Computed values

Q: What does PBEsol give for Si: silicon with 1 Na added and 3 Si removed, in charge state −1, structure 2c40b4?
A: The energy from the start is -0.73 eV.